Simulation summary

bare Ru(0001) vs. a-HfO2 (6.7 OH/nm²), initial uptake of dichlorobis(cyclopentadienyl)hafnium after the inhibitor acetylacetone (enol) (100 Pa; a full layer wherever it stays), precursor partial pressure 10 Pa / transition-state theory on r2SCAN+rVV10 (no better than guessing on published processes) (remark: this method missed its lab check on sticking probabilities; first steps on ideal surfaces, not a film's selectivity; one patch of a glass that a learned potential made; the limits are for a further step that takes 1 s or no time; this approach missed its lab check on selectivity; uptake on HfO2 is rough; uptake on Ru(0001) is rough) / lower estimate of log10 of the relative uptake rate, Ru(0001) vs. HfO2, at T = 350 °C: 9.2 / orders of magnitude by which uptake on Ru(0001) is faster than on HfO2 at 350 °C, upper limit: 11.7